{"formula": "In2GaP3", "sg": "P3m1", "case": "Ge_In (site 2 of 2), 1 in 8", "xc": "DFT (PBE)", "lattice constant a [Å]": 4.106, "lattice constant c [Å]": 10.00, "mean distance from the doped site to its 4 nearest neighbours [Å]": 2.430, "change in volume per atom [%]": -0.684}
{"formula": "Li2AgPd", "sg": "Fm-3m", "xc": "PET-OMat-S (machine-learned potential)", "volume [Å³/atom]": 14}
{"formula": "CSi2", "sg": "C2/m", "case": "(010) facet, 4.8 Å film", "xc": "DFT (PBE)", "theoretical band gap [eV]": 0.0}
{"formula": "Ba3SrNb2O9", "sg": "P-3m1", "case": "Ge_Nb, 1 in 4", "xc": "DFT (PBE)", "net spin moment of the cell [μB]": 0.973, "largest spin moment on one atom [μB]": 0.191}
{"formula": "Pt3PdGe2Si2", "sg": "Pm", "case": "Al_Si (8-fold site), 1 in 8", "xc": "DFT (PBEsol)", "lattice constant a [Å]": 5.689, "lattice constant b [Å]": 3.603, "lattice constant c [Å]": 6.043, "mean distance from the doped site to its 8 nearest neighbours [Å]": 2.646, "change in volume per atom [%]": 0.070}
{"formula": "ordered Si0.625Ge0.375", "sg": "P-43m", "xc": "DFT (PBEsol)", "volume [Å³/atom]": 21}
{"formula": "barium manganese arsenide", "sg": "I4/mmm", "case": "V_Ba^{0}, 25-atom cell, from the pure elements", "xc": "DFT (PBE)", "remark": "doubtful: it includes the strain energy of another functional's geometry", "formation energy [eV]": 2.7}
{"formula": "BaFe2Al9", "sg": "P6/mmm", "xc": "DFT (PBEsol)", "remark": "doubtful", "density of states within about 0.4 eV of the Fermi level [states/eV per atom]": 0.533}
{"formula": "InGa2PSb2", "sg": "P3m1", "xc": "DFT (PBE)", "lattice constant a [Å]": 4.329, "lattice constant c [Å]": 10.70}
{"formula": "Pt3NiSi4", "sg": "Cm", "xc": "DFT-LDA", "remark": "doubtful: it includes the strain energy of another functional's geometry", "formation energy [eV/atom]": -0.7}
{"formula": "WMo3S8", "sg": "Pmm2", "case": "Bi substituting for Mo (site 2 of 3), 1 in 6", "xc": "PBE+D3(BJ)", "remark": "doubtful", "net spin moment of the cell [μB]": 0.100, "largest spin moment on one atom [μB]": 0.022}
{"formula": "MnP-type palladium monosilicide", "case": "(100) facet, 11.1 Å film", "xc": "WC", "remark": "doubtful: it includes the strain energy of another functional's geometry", "surface energy [J/m2]": 1.9}
{"formula": "TiSnSe4", "sg": "Imma", "case": "(110) facet, 8.0 Å film", "xc": "DFT (PBE)", "mean distance to the nearest neighbour [Å]": 2.542, "distance between the film's outermost nuclei [Å]": 6.148, "shortest distance between two atoms [Å]": 2.432}
{"formula": "ZrFePdSi2", "sg": "I-4m2", "case": "(100) facet, 5.8 Å film", "xc": "PET-OMat-S (machine-learned potential)", "surface energy [J/m2]": 1.9}
{"formula": "CoCuAl2", "sg": "P4/mmm", "case": "Cu_Co^{0}, 32-atom cell, from the pure elements", "xc": "DFT (PBEsol)", "formation energy [eV]": 0.8}
{"formula": "CdGeI6", "sg": "P312", "case": "sheet, 1 layer", "xc": "PBE+D3(BJ)", "ionization potential [eV]": 6.1}